{"formula": "ordered GaCl0.5Br2.5", "sg": "Pm", "xc": "HSE06+D3", "average distance from the Ga site to its 3 nearest neighbors [Å]": 2.230}